Computed values

Q: What does HSEsol give for CsTaSe3 (P63/mmc)?
A: The calculated density is 6.18 g/cc and the formation energy with respect to competing phases is 24 meV per atom.